crystal & case & method & remark & mean phonon-defect scattering rate from the force-constant change alone (1.5 THz) [ns⁻¹] & mean phonon-defect scattering rate from the force-constant change alone (2 THz) [ns⁻¹] & mean phonon-defect scattering rate from the force-constant change alone (3 THz) [ns⁻¹] & mean phonon-defect scattering rate from the force-constant change alone (4 THz) [ns⁻¹] & mean phonon-defect scattering rate from the force-constant change alone (6 THz) [ns⁻¹] & mean phonon-defect scattering rate from the force-constant change alone (8 THz) [ns⁻¹] \\
\hline
rutile tin(IV) oxide & Cu in an interstitial position, defect charge +2, spin moment 1 μ$_B$, 1×10²⁰ defects per cm³, phonon-electron scattering not included & PBEsol (partly with r²SCAN force constants) + T-matrix and Boltzmann transport & the same calculation in r2SCAN missed its lab check on dopants that give free carriers; the defect's scattering is probably a little low; leaves out scattering by the defect's spin or reorientation & 6.4 & 28 & 96 & 75 & 110 & 120 \\